DFT results

cubic PdNiSi (space group F-43m) | PBE (remark: without LO-TO splitting) | maximum zone-center phonon frequency (no LO-TO splitting): 279 1/cm
cubic LAO, +1.5% (001) biaxial strain | MACE-MPA-0+D3(BJ) (machine-learned potential) (remark: without LO-TO splitting) | maximum zone-center phonon frequency (no LO-TO splitting): 681 1/cm
orthorhombic SnSiO4 (space group Cmmm) | MACE-MPA-0 (machine-learned potential) (remark: without LO-TO splitting) | maximum zone-center phonon frequency (no LO-TO splitting): 816 1/cm
WSSe, sheet | MACE-MPA-0 (machine-learned potential) (remark: without LO-TO splitting) | maximum zone-center phonon frequency (no LO-TO splitting): 398 1/cm